compound  symmetry  functional  remark  formation energy per atom [eV atom⁻¹]
KAgCdS2  P2/c  DFT-HSE06  -  -0.75
HfNi2As2  I4/mmm  RPA@r2SCAN  -  -0.38
MnAg2Sn  Fm-3m  DFT-PBEsol  -  0.18
Li6Bi2SC4O16  Fd-3  DFT-PBEsol  -  -1.61
In2Si4O11  P-1  r2SCAN+D3(BJ)  -  -2.51
ordered ZnSn0.5Si0.5Bi2  I-4  revTPSS  doubtful: it includes the strain energy of another functional's geometry  0.24
Mg2TiAu2Ga2  R-3m  SCAN+rVV10  -  -0.60
SrCu2AsF8  P-1  DFT-PBEsol  -  -2.12